Simulation summary

the aqueous conversion of [MoOF3(OH)(H2O)]⁻ (distorted octahedral, doublet) to [MoOF3(OH)]⁻ (trigonal bipyramidal, doublet), balanced by liquid water | PBE0-D3(BJ)/SMD//B3LYP-D4 with no outer waters (remark: not checked against measurements) | standard Gibbs free energy change at 25 °C -10.0 kJ/mol
the gas-phase dissociative ionization e⁻ + Ir(acac)(cod) → Ir(acac) + cod⁺ + 2 e⁻, acac: acetylacetonato, cod: 1,5-cyclooctadiene | PBE0-D3(BJ)//ωB97X-D3(BJ) (remark: not checked against measurements) | E_th (thermochemical, 0 K) 13.55 eV
carbon-bridged OSG (SiCOH) with bridging CH₂:O = 1:3 (model Si₃₂C₁₆O₄₈H₃₂), reaction Si-C + HF → Si-F + H-C of one molecule with one Si-C bond, at one 1.86 Å bond picked as typical, with the attacked Si bonded to 2 O and 2 C, and the leaving C to 2 H and 2 Si at angles of 108°, 110° and 118° to the bond | rev-vdW-DF2 on r²SCAN+rVV10 geometries (remark: barely checked against measurements; the glass is a bond-switching model; probably about 0.2 eV too low, to judge by coupled cluster on molecules) | transition state energy E_TS (referenced to the free gas and pristine glass) 1.50 eV | ΔE‡ relative to the molecule's lowest minimum beside the bond 1.98 eV
reaction HCOOH* → HCO* + OH* on Ru(0001) precovered with 1.3 (EtCp) per nm², 1.59 nm² cell | optB88-vdW//rev-vdW-DF2 (remark: not checked against measurements; an adsorbed state may be short-lived) | reaction energy relative to isolated adsorbed species, without coadsorbate interactions -0.62 eV
Pca2₁ HfO₂ with 3.12% Sr on cation sites, compensated by vacancies on 1.56% of O sites, (001) film at 0% biaxial strain, one quasi-random Hf31SrO63 cell, lowest unconstrained path found for polarization reversal in 32 formula units | DFT-LDA (remark: not checked against measurements) | ferroelectric switching barrier 35.3 meV per formula unit
gas-phase dissociative electron attachment e⁻ + TeMe → Te + CH3⁻ | CCSD(T)//ωB97X-D3(BJ) (remark: not checked against measurements) | E_th (thermochemical, 0 K) 2.14 eV
gaseous Ir(NO), name: nitrosyliridium | B2GP-PLYP-D3(BJ)//ωB97X-D3(BJ) (remark: not checked against measurements; the double hybrid and the other functionals disagree; includes a large, rough spin-orbit shift; spin-contaminated) | IP_vert 8.99 eV | adiabatic ionization energy 8.89 eV
loss of N₂ from gas-phase AuCl(N₂)⁺ to form AuCl⁺ | ωB97M-V//ωB97X-D3(BJ) (remark: not checked against measurements) | 0 K dissociation energy 1.31 eV
gaseous Ca(allyl), name: (allyl)calcium | PBE0-D3(BJ)//ωB97X-D3(BJ) (remark: not checked against measurements) | IP_vert 5.33 eV | adiabatic ionization energy 5.26 eV | vertical electron affinity (VEA) 0.68 eV | AEA 0.76 eV | anion vertical electron detachment energy (VEDE) 0.79 eV
the reaction CCHCHCHC* → CHCHC* + CHC* on Si-terminated NiSi2(111) | RPBE//rev-vdW-DF2 (remark: the surface itself rearranges) | forward barrier E_a,fwd, referenced to the adsorbed reactant 1.33 eV
zinc oxide, Mg-on-Zn substitution neighboring a Mg-on-Zn substitution (MgZn–MgZn), charge 0, atom: O with 2 Mg at 1.96 Å and 2 Zn at 1.97 Å, 2.0 Å from the defect | HSE06 ΔSCF on r²SCAN geometries (remark: such values missed their lab check) | O 1s core-level shift relative to the perfect crystal -0.12 eV
gallium arsenide, Ga-on-As antisite (GaAs), charge -2, atom: As with 4 Ga at 2.43 to 2.49 Å, 4.0 Å from the defect | HSE06 ΔSCF on r²SCAN geometries (remark: such values missed their lab check; one k-point can split like atoms by about 0.3 eV) | As 3d core-level shift relative to the perfect crystal -0.57 eV
the reaction WOCl4* + SiI3* → WOCl3* + SiClI3* on Si-terminated tetragonal WSi2(112) | RPBE//rev-vdW-DF2 (remark: close to its periodic image, so may depend on the cell's size; the barrier may be far too high, as the path may not begin at the reactant's lowest pose; only an estimate, as no saddle converged; further bonds break past the saddle) | E_act vs. separately adsorbed reactants 1.06 eV
ring-C6 adsorbed on Si-terminated IrSi(011) (axes b < a < c), ring-C6: a ring of bare carbon atoms | r²SCAN+rVV10//rev-vdW-DF2 (remark: the same calculation in rev-vdW-DF2 missed its lab check) | ΔE_f [CH₄(g)/H₂(g) reference] 13.13 eV
OsAl [Pm-3m], boron trapped by the aluminum vacancy, B next to 8 Os and 6 Al, including the vacancy's formation, B taken from α-rhombohedral B, removed Al referred to the pure element | RPBE on rescaled r²SCAN geometries (remark: not checked against measurements) | solution energy E_sol excluding zero-point energy 1.97 eV
surface reaction HCl* + O* → OH* + Cl* on the Si-terminated tetragonal MoSi₂(112) surface | rev-vdW-DF2 (remark: the surface itself rearranges) | stretched Cl-H bond length in the TS geometry (bond breaking) 1.46 Å | H-O separation at the saddle point for the nascent bond 1.37 Å | transition-state imaginary-mode wavenumber with immobile slab atoms, sign dropped 200 cm⁻¹ | total net Bader charge of the adsorbed species in the TS geometry -1.61 e | ΔE_ZPE‡ for the forward reaction -0.03 eV
GaN [P63mc], interstitial Na at the I1 stacking fault on (0001), charge +1 | PBEsol on r²SCAN geometries (remark: not checked against measurements) | minimum segregation energy over sites in the planar fault, for the side of the polar fault on which the defect has the lower energy, negative if bound to the fault 0.890 eV | dopant segregation energy at the most favorable site near the fault, taken from the side of the polar fault with the lower dopant energy, negative values meaning segregation is favored 0.008 eV
loss of one Cl atom from adsorbed SiClI₃ to the surface, forming SiI₃* and Cl*, on Si-terminated Mo₃Si(110) | harmonic transition-state theory on RPBE//rev-vdW-DF2 (remark: only an estimate, as no saddle converged; further bonds break past the saddle) | 200 °C forward rate constant, log10(k/s⁻¹) 3.7 | 300 °C forward rate constant, log10(k/s⁻¹) 5.4 | 400 °C forward rate constant, log10(k/s⁻¹) 6.6 | 300 °C reverse rate constant per site at unit coverages, log10(k/s⁻¹) 2.3 | log10 γ at 300 °C, γ = reaction probability per gas-surface collision -5.3
bare, unpassivated (110) RuAl, Si atom (bonded to 4 F, and to 2 Ru of the surface) of intact adsorbed SiF4, coverage 1.00 per nm² | PBEsol ΔSCF on r²SCAN+rVV10 geometries (remark: its lab check passed, but had no case like this; partly dissociated, with a bond stretched by over 18%; at best metastable, as a reacted form is lower) | BE(Si 2p3/2) relative to the Fermi edge with single-line experimental calibration 101.76 eV
HF on the clean diamond(100)-(2×1) surface with symmetric dimers, coverage 0.99 per nm², intact | HSE06-D3//r²SCAN+rVV10 (remark: the same calculation in r2SCAN+rVV10 missed its lab check) | adsorption energy, defined as E(adsorbate/surface) − E(surface) − E(free adsorbate) -0.16 eV
InGaZnO₄ (amorphous), O atom (bonded to 2 In and 1 Zn at 1.94 to 2.17 Å), defect-free, quenched sample 1 | LAK on r²SCAN geometries (remark: such values missed their lab check; a learned potential made the glass) | oxygen-17 quadrupolar coupling C_Q 4.28 MHz
ligand-loss step on Al/Sc-terminated Al₃Sc(111) (Sc(CH₃CH(CH₂)CH₃)Br₂* → ScBr₂* + CH₃CH(CH₂)CH₃*) | harmonic transition-state theory on rev-vdW-DF2 (remark: this method missed its lab check on barriers) | 200 °C forward rate constant, log10(k/s⁻¹) 8.4 | 300 °C forward rate constant, log10(k/s⁻¹) 9.1 | 400 °C forward rate constant, log10(k/s⁻¹) 9.5 | 300 °C reverse rate constant per site at unit coverages, log10(k/s⁻¹) 10.8
monoclinic (P21/c) Hf0.5Zr0.5O2 with Pb on 3.12% of the cation sites and compensating vacancies on 1.56% of the O sites, stress-free, one quasi-random Zr16Hf15PbO63 cell | GGA-PBEsol (remark: not checked against measurements) | total energy relative to the ferroelectric orthorhombic phase (Pca21) -40.6 meV per formula unit
O vacancy decorated with 2 F atoms near the amorphous SiO₂/amorphous InGaZnO₄ interface, 5.6 Å into the amorphous SiO2 from interface 1 | HSE06 hybrid DFT (remark: one site in one model) | total spin moment in charge state +1 1 Bohr magnetons | maximum Hirshfeld spin moment on a single atom (O), charge state +1 0.83 Bohr magnetons
clean Mo(110) surface, reaction Ru(tmm)(CO)3 → C7H5O3Ru* + H* (by C-H scission; Ru(tmm)(CO)3 = tricarbonyl(trimethylenemethane)ruthenium) at a full inhibitor layer of butanal (bound by butanal → C4H7O* + ½ H2; 5.9 per nm²), less one molecule per cell,, 1.54 nm² cell, gas at 10 Pa | transition-state theory on r²SCAN+rVV10 (remark: not checked against measurements; an unconfirmed saddle; the inhibitors move aside, over an unknown barrier; with estimated vibrations) | Arrhenius activation energy at 250 °C, relative to the adsorbed state 1.82 eV | log10(A / s⁻¹) for the reaction from the adsorbed state at 250 °C 10.6 | log10 of the forward rate constant from the adsorbed state (s⁻¹) at 250 °C -6.9 | common logarithm of the rate coefficient for the reverse process (per second) at 250 °C -6.5 | log10 of the reaction probability at 250 °C -21.9
SrPtAs [P6₃/mmc], r2SCAN structure | LAK + Boltzmann transport with a constant mean free path (remark: not checked against measurements) | orbital MR (B ⊥ I, Bλ = 100 T nm, three-axis average) 0.33 % | orbital MR (B ⊥ I, Bλ = 1000 T nm, three-axis average) 13 % | three-axis-averaged longitudinal orbital magnetoresistance at Bλ = 100 T·nm 0.11 % | three-axis-averaged longitudinal orbital magnetoresistance at Bλ = 1000 T·nm 2.3 %
bare Pt(111), one impact of a neutral 6.8 eV Xe atom, incident at 45° from the normal, on a line that passes 0.70 Å from Pt at the top and 1.57 Å from Pt at the top, slab at 0 K, at the moment of the greatest force on the projectile | PBEsol on r²SCAN geometries (remark: not checked against measurements; one trajectory, not a mean) | PE vs. resting slab + distant projectile 2.75 eV
gaseous MoF(NH2)⁺, quartet, cation of: amidofluoromolybdenum | ωB97X-D3(BJ) | molybdenum–fluorine distance 1.811 Å | molybdenum–nitrogen distance 1.851 Å | θ_F-Mo-N 125 °
silicon, Cu interstitial neighboring C on a lattice site (Cuᵢ–C(Si)), net spin 1 μB at charge 0 and 0 μB at charge -1, in a metastable form at charge 0 | DD-r²SCAN (remark: one charge is never the lowest (negative U); the pair isn't bound at some charges) | mass-weighted displacement ΔQ between charge states 0 and -1 9.41 amu^½ Å | maximum atomic displacement between charge states 0 and -1 1.00 Å
Pt/o-HfO₂/Pt stack in short circuit ((001)-oriented Pca2_1 film, (111)-oriented metal), 8 cation planes thick, fcc Pt strained to fit the film, abrupt single-domain model, polarization counted from cubic fluorite, planes counted from the interface that the polarization points away from | r²SCAN+rVV10 (remark: not checked against measurements; the electrode is strained by up to 6.2%; an electrode reconstructed) | Bader charge averaged over the cations in cation plane 1 2.61 e | Bader charge averaged over the cations in cation plane 2 2.66 e | Bader charge averaged over the cations in cation plane 3 2.65 e | Bader charge averaged over the cations in cation plane 4 2.66 e | Bader charge averaged over the cations in cation plane 5 2.66 e | Bader charge averaged over the cations in cation plane 6 2.66 e
a-InGaZnO (In:Ga:Zn = 10:1:1), O atom (bonded to 3 In at 2.12 to 2.15 Å), defect-free, quenched sample 4 | LAK on r²SCAN geometries (remark: such values missed their lab check; a learned potential made the glass) | oxygen-17 quadrupolar coupling C_Q 4.74 MHz
decomposition of chemisorbed or physisorbed AlFI to surface-bound AlI and F on Al/Co-terminated CoAl(110) | harmonic transition-state theory on r²SCAN+rVV10//rev-vdW-DF2 (remark: the same calculation in rev-vdW-DF2 missed its lab check on barriers; a bond is so stretched that an adsorbate may be little more than its pieces; the slab's lower magnetic state isn't used) | 200 °C forward rate constant, log10(k/s⁻¹) -4.2 | 300 °C forward rate constant, log10(k/s⁻¹) -1.3 | 400 °C forward rate constant, log10(k/s⁻¹) 0.8